Computed values

| Compound | Space group | System | Method | Remark | Result |
|---|---|---|---|---|---|
| cubic Cd<sub>4</sub>Te<sub>3</sub>Se | P-43m, no. 215 | +1% biaxial strain in the (111) plane, other dimensions held | bond-order (force field) | - | E(ε) − E(0) 1.875 meV/atom; mean in-plane stress σ<sub>∥</sub> (positive = tensile) 0.908 GPa |
| orthorhombic Ti<sub>3</sub>MoAl<sub>8</sub> | Imm2, no. 44 | -3% uniaxial strain along [100] | EAM (force field) | - | E(ε) − E(0) 1.966 meV/atom; longitudinal stress in uniaxial tension (+) or compression (−) -1.265 GPa |
| rhombohedral YSc<sub>2</sub>InN<sub>4</sub> | R-3m, no. 166 | -3.6% uniaxial strain along [0001], other dimensions held | PET-MAD-S 1.6+D3(BJ) (machine-learned potential) | - | E(ε) − E(0) 18.90 meV/atom; longitudinal stress in uniaxial tension (+) or compression (−) -13.93 GPa |
| orthorhombic Cd<sub>2</sub>HgSTe<sub>2</sub> | Imm2, no. 44 | -1.6% uniaxial strain along [001] | LDA | - | E(ε) − E(0) 0.584 meV/atom; longitudinal stress in uniaxial tension (+) or compression (−) -0.380 GPa |
| demicheleite-(Cl) (BiSCl) | Pnma | +1.5% uniaxial strain along [001] | optB88-vdW | - | E(ε) − E(0) 0.190 meV/atom; longitudinal stress in uniaxial tension (+) or compression (−) 0.143 GPa |
| SiGe | R-3m | +3% biaxial strain in the (10-10) plane, other dimensions held | PBE | - | E(ε) − E(0) 21.75 meV/atom; mean in-plane stress σ<sub>∥</sub> (positive = tensile) 4.899 GPa |
| orthorhombic Li<sub>2</sub>Ag<sub>2</sub>Sn<sub>2</sub>Sb<sub>3</sub>As | Fmm2, no. 42 | -1.6% biaxial strain in the (100) plane | PBE | - | E(ε) − E(0) 2.944 meV/atom; mean in-plane stress σ<sub>∥</sub> (positive = tensile) -1.105 GPa |
| orthorhombic CdHg<sub>3</sub>STe<sub>3</sub> | Pmm2, no. 25 | +2.25% uniaxial strain along [100] | LDA | - | E(ε) − E(0) 2.021 meV/atom; longitudinal stress in uniaxial tension (+) or compression (−) 0.867 GPa |
| monoclinic Ag<sub>2</sub>CuO<sub>3</sub> | C2/c, no. 15 | +3% uniaxial strain along [100] | MACE-MPA-0 (machine-learned potential) | - | E(ε) − E(0) 2.007 meV/atom; longitudinal stress in uniaxial tension (+) or compression (−) 1.208 GPa |
| monoclinic In<sub>2</sub>O<sub>3</sub> | C2/m, no. 12 | -0.5% uniaxial strain along [001] | PBEsol | - | E(ε) − E(0) 0.219 meV/atom; longitudinal stress in uniaxial tension (+) or compression (−) -0.616 GPa |
| hexagonal MoP | P6<sub>3</sub>/mmc, no. 194 | +3% biaxial strain in the (0001) plane | SevenNet-l3i5 (machine-learned potential) | - | E(ε) − E(0) 8.107 meV/atom; mean in-plane stress σ<sub>∥</sub> (positive = tensile) 2.942 GPa |
| monoclinic In<sub>2</sub>GaN<sub>3</sub> | Cm, no. 8 | -1.5% biaxial strain in the (010) plane | GFN1-xTB (tight binding) | - | E(ε) − E(0) 3.314 meV/atom; mean in-plane stress σ<sub>∥</sub> (positive = tensile) -2.276 GPa |
| orthorhombic GaAlSb<sub>2</sub> | Pmc2<sub>1</sub>, no. 26 | +3.6% shear strain between [100] and [010] | MACE-MPA-0 (machine-learned potential) | - | E(ε) − E(0) 2.961 meV/atom; σ<sub>shear</sub> 0.880 GPa |
| TiSnS4 | Imma | +3.6% shear strain between [010] and [001] | PBEsol | - | E(ε) − E(0) 2.843 meV/atom; σ<sub>shear</sub> 1.187 GPa |
| HfZrNbN3 | Imm2 | +2% uniaxial strain along [100], other dimensions held | PET-MAD-S 1.6 (machine-learned potential) | - | E(ε) − E(0) 5.215 meV/atom; longitudinal stress in uniaxial tension (+) or compression (−) 7.128 GPa |
| triclinic Si<sub>11</sub>GeN<sub>16</sub> | P1, no. 1 | +2% uniaxial strain along [001] | r2SCAN | - | E(ε) − E(0) 4.503 meV/atom; longitudinal stress in uniaxial tension (+) or compression (−) 7.101 GPa |
| rhombohedral In<sub>4</sub>Ga<sub>3</sub>P<sub>2</sub>As<sub>5</sub> | R3m, no. 160 | +2.4% biaxial strain in the (0001) plane | PBE | - | E(ε) − E(0) 10.21 meV/atom; mean in-plane stress σ<sub>∥</sub> (positive = tensile) 2.546 GPa |
| rhombohedral MgS<sub>2</sub> | R-3m, no. 166 | +3% shear strain between [0001] and [1-100] | PET-OMAD-S (machine-learned potential) | - | E(ε) − E(0) 1.451 meV/atom; σ<sub>shear</sub> 0.774 GPa |
| monoclinic Al<sub>6</sub>AsP<sub>2</sub>Sb<sub>3</sub> | Cm, no. 8 | +1.6% uniaxial strain along [001] | PBE+D3(BJ) | doubtful: it includes the strain energy of another functional's geometry | E(ε) − E(0) 4.546 meV/atom |
| trigonal Al<sub>3</sub>NPAs | P3m1, no. 156 | -1% biaxial strain in the (0001) plane | LDA | - | E(ε) − E(0) 2.154 meV/atom; mean in-plane stress σ<sub>∥</sub> (positive = tensile) -1.980 GPa |
| orthorhombic CuZn<sub>3</sub>Sn<sub>2</sub> | Pmm2, no. 25 | +1.5% biaxial strain in the (100) plane, other dimensions held | LDA | doubtful | E(ε) − E(0) 4.716 meV/atom |
| rhombohedral Y<sub>2</sub>ScAlN<sub>4</sub> | R-3m, no. 166 | +1.5% biaxial strain in the (10-10) plane, other dimensions held | HSE06 | doubtful: it includes the strain energy of another functional's geometry | E(ε) − E(0) 15.95 meV/atom |
| trigonal GaAlN<sub>2</sub> | P3m1, no. 156 | +2% biaxial strain in the (11-20) plane, other dimensions held | PBE | - | E(ε) − E(0) 11.68 meV/atom; mean in-plane stress σ<sub>∥</sub> (positive = tensile) 8.413 GPa |
| wurtzite AlAs | P6<sub>3</sub>mc, no. 186 | +3.6% biaxial strain in the (10-10) plane, other dimensions held | GFN1-xTB (tight binding) | - | E(ε) − E(0) 24.95 meV/atom; mean in-plane stress σ<sub>∥</sub> (positive = tensile) 4.667 GPa |